Computed values

tetragonal Se4SiZn2 [No. 82], elements: metals by r2SCAN => E_form of the lowest-energy stoichiometric antisite pair 1.30 eV
AlC2Ti3 MAX phase by r2SCAN => E_form of the lowest-energy stoichiometric antisite pair 3.17 eV
orthorhombic GeNb [No. 71] by r2SCAN => E_form of the lowest-energy stoichiometric antisite pair 4.03 eV
tetragonal HoSi2Th2 [No. 127] by r2SCAN => E_form of the lowest-energy stoichiometric antisite pair 0.19 eV
rhombohedral InSnTe [No. 166] by r2SCAN+rVV10 => E_form of the lowest-energy stoichiometric antisite pair 0.83 eV
orthorhombic Fe5Ga6Ni [No. 65] by r2SCAN => E_form of the lowest-energy stoichiometric antisite pair -0.13 eV
VMnFe4Si2 [R-3m] by r2SCAN => E_form of the lowest-energy stoichiometric antisite pair -0.07 eV
monoclinic Ag3BiSe4 [No. 12] by r2SCAN => E_form of the lowest-energy stoichiometric antisite pair 0.50 eV
antiperovskite NSm3Sn by r2SCAN => E_form of the lowest-energy stoichiometric antisite pair 4.75 eV
tetragonal AlLiTe2 [No. 122], elements: metals by r2SCAN => E_form of the lowest-energy stoichiometric antisite pair 1.35 eV
orthorhombic Pm2TeTl [No. 63] by r2SCAN+rVV10 => E_form of the lowest-energy stoichiometric antisite pair 0.55 eV
tetragonal AsSZr [No. 129], elements: metals by r2SCAN+rVV10 => E_form of the lowest-energy stoichiometric antisite pair 2.76 eV
CuGeAsTe [R3m] by r2SCAN => E_form of the lowest-energy stoichiometric antisite pair 0.48 eV
tetragonal Hf3Te [No. 82] by r2SCAN => E_form of the lowest-energy stoichiometric antisite pair 2.12 eV
monoclinic Nb3O9Sc [No. 15] by r2SCAN => E_form of the lowest-energy stoichiometric antisite pair 1.05 eV
Y3AsSe2 [Immm], elements: metals by r2SCAN => E_form of the lowest-energy stoichiometric antisite pair 10.82 eV
orthorhombic Ac4Pt3Te [No. 38], elements: metals by r2SCAN => E_form of the lowest-energy stoichiometric antisite pair -0.05 eV
orthorhombic Fe7Ni5 [No. 65] by r2SCAN => E_form of the lowest-energy stoichiometric antisite pair -0.06 eV
monoclinic HgPbS [No. 11] by r2SCAN+rVV10 => E_form of the lowest-energy stoichiometric antisite pair 0.53 eV